Formula	System	Theory	Remark	Result
otherwise hydrogen-terminated Si(110) surface	band of the symmetric Si-H stretch of SiH2 bonded to Cl and Ge (one mode per cell) at the reacting site after the step SiH2Cl2(g) → SiH2Cl* + Cl* (at two bonded surface atoms (bare Ge and bare Ge)), 1.3 nm² surface cell	DFT (PBEsol)	the product may have lower forms	bond length averaged over the stretching bonds 1.497 Å
β-Si3N4(0001) with 6.0 NH2 and 6.0 NH per nm²	band of the antisymmetric C-H stretch of CH3 bonded to N (the higher in wavenumber of 2 such; 3 modes per cell) at the reacting site after the step N-H* + Hf(NMe2)4 → N-Hf(NMe2)3* + HNMe2, 1.5 nm² cell	rev-vdW-DF2	the product may have lower forms	bond length averaged over the stretching bonds 1.103 Å
α-cristobalite SiO₂(101) surface with 4.9 NH₂/nm²	band of the symmetric C-H stretch of CH3 bonded to N (2 modes per cell) at the reacting site after the step N-H* + Hf(NEtMe)4 → N-Hf(NEtMe)3* + HNEtMe, 1.6 nm² surface cell	r2SCAN+rVV10	one of several forms of this termination; the product may have lower forms	bond length averaged over the stretching bonds 1.102 Å; interatomic force constant along the bond axis, from the Cartesian Hessian 27.1 eV/Å²
Ge(100)-(2×1), with one OH and one H on each dimer, and every OH on the same side of the row	band of the antisymmetric C-H stretch of CH3 bonded to Si (6 modes per cell) at the reacting site after the step O-H* + SiMe3(NMe2) → O-SiMe3* + HNMe2, 1.3 nm² cell	DFT (PBEsol)	the product may have lower forms	bond length averaged over the stretching bonds 1.104 Å
hydroxylated m-HfO₂(-111) with 2.3 terminal and 2.3 bridging OH groups per nm²	band of the O-H stretch of hydrogen-bonded OH bonded to two Hf (one mode per cell) at the reacting site before the step O-H* + ZnEt2 → O-ZnEt* + C2H6, 1.3 nm² surface cell	r2SCAN+rVV10	-	bond length averaged over the stretching bonds 0.997 Å; interatomic force constant along the bond axis, from the Cartesian Hessian 34.0 eV/Å²; H-bond contact distance between H and O 1.73 Å
AlN(10-10), with one NH2 on each top Al and one H on each top N	band of the symmetric N-H stretch of weakly hydrogen-bonded NH2 bonded to Al and Mo (one mode per cell) at the reacting site after the step N-H* + MoO2Cl2 → N-MoO2Cl* + HCl, 0.9 nm² cell	DFT (PBEsol)	the product may have lower forms	bond length averaged over the stretching bonds 1.033 Å
bare ruthenium (0001) substrate	band of the C-H stretch of CH3 bonded to Ru and Si (the highest in wavenumber of 3 such; 2 modes per cell) at the reacting site before the step Cl* + SiMe3* → SiMe3Cl (earlier: SiMe3Cl dissociates at its bond to Cl), 1.0 nm² surface cell	DFT (PBEsol)	-	bond length averaged over the stretching bonds 1.103 Å
Si0.5Ge0.5(100)-(2×1), with one H on each dimer atom	band of the Ge-H stretch of GeH bonded to Ge and two Si (one mode per cell) at the reacting site before the step Si-H* + Hf(NMe2)4 → Si-Hf(NMe2)3* + HNMe2, 1.2 nm² cell	rev-vdW-DF2	one random arrangement of the alloy	bond length averaged over the stretching bonds 1.554 Å